According to r2SCAN, the (10$\bar{1}$1) face of dehydrated dioptase (CuSiO$_3$) (outermost layer Cu, subsurface 2 O) has a γ$_{surf}$ of 0.66 J/m2.